Simulation summary

formula; symmetry; functional; remark; energy relative to the composition-weighted average of IrO2 and WO2 in their P42/mnm forms [meV atom⁻¹]
IrWO4; I41md; DFT-PBEsol; doubtful: the cell and its end members may not have kept one structure; 29.68